bare (111)-oriented nickel surface, ordered monolayer of the sulfonic acid C6H6O3S (R-SO3H → RSO3* + ½ H2, R = phenyl), packing density 3.21 molecules/nm², 1 per supercell / rev-vdW-DF2 (remark: not checked against measurements; uncertain by about 0.2 μB) / change in the ferromagnetic slab's spin moment on coating 0.2 μB per molecule